LiAlTe2O8 in C2/m was studied in DFT (PBEsol), where its lowest optical-branch frequency at the BZ center (negative for an imaginary mode) equals 86.95 cm-1, its mean electronic dielectric constant ε_∞ equals 3.774 and its n_∞ (orientational average) equals 1.943.
Co2AuSn2 in P3m1 (at 3 GPa) was studied in DFT (PBEsol), where its lowest optical-branch frequency at the BZ center (negative for an imaginary mode) equals 95.83 cm-1.
F in C2/m (at 3 GPa) was studied in PBEsol+D3(BJ), where its lowest optical-branch frequency at the BZ center (negative for an imaginary mode) equals 134.9 cm-1.
Within DFT (PBEsol), MgNbZnNi in F-43m is found to have a lowest optical-branch frequency at the BZ center (negative for an imaginary mode) of 123.5 cm-1, an electron-phonon interaction constant lambda of 0.596 and a conduction-electron mean free path at 300 K of 2.592 nm.